- monoclinic hafnia (P2₁/c), interstitial Ir atom (Irᵢ), net spin 1 μB at charge +4 and 0 μB at charge +3: HISS (remark: an unsure charge correction; this method missed its lab check) transition level (3+/4+) above Ev 1.21 eV, transition level (3+/4+) below Ec 5.37 eV
- amorphous InGaZnO₄, O atom (bonded to 3 In and 1 Zn; 3.56 Å from the defect) at an O vacancy holding two H (charge 0; as two H on metals; the missing O was bonded to 3 In and 1 Zn; nearest metals In at 1.8 Å, Zn at 2.0 Å, In at 2.2 Å, In at 2.6 Å and Ga at 3.5 Å): LAK on r²SCAN geometries (remark: such values missed their lab check; a learned potential made the glass; includes a lasting rearrangement of the glass) NQCC C_Q for ¹⁷O -1.71 MHz
- Al at the Σ7 (21-30) symmetric tilt boundary about [0001] in hcp Ru, substituting for Ru, 3.28 solute atoms per nm²: LAK + Landauer transport (remark: the same calculation in r2SCAN missed its lab check on pure metals' clean boundaries; may not be converged) solute-induced increase in specific grain boundary resistance 0.211 fΩ m², areal resistance 0.789 fΩ m², mean electron reflectivity 53.6 %, Landauer conductance per unit cross-sectional area 0.6793 ×10¹⁵ S/m²
- α-cristobalite SiO₂(101) slab with 4.9 single Si–OH groups per square nanometer of surface, reaction O-H* + SiHCl3 → O-SiCl3* + H2 (first ligand exchange), 1.63 nm² cell: HSE06-D3(BJ)//r²SCAN+rVV10 with a ωB97M-V cluster correction (remark: not checked against measurements) reactant adsorption energy (negative if bound) -0.51 eV, ΔE_rxn (separated reactants → separated products) -1.33 eV, reaction energy ΔEr before product desorption, referenced to the separated reactants -1.39 eV, energy cost of releasing the product molecule from the surface into the gas phase 0.06 eV